r²SCAN+rVV10 predicts that C₄H₄CuIN₂S (#2) has a theoretical band gap of 0.88 eV.